Simulation summary

compound; method; surface energy [J/m²]; distance to a phase boundary [eV]; segregation energy [eV]
Sn in the Si(001) surface at a strain of +0.9% and Cl chemical potential Δμ = −0.03 eV; LDA; 0.340; 1; -0.100